Simulation summary

r2SCAN meta-GGA predicts that a CaSi contact to AlGaN2(0001) has an interfacial energy per unit area (γ_int) of 1.18 J m-2.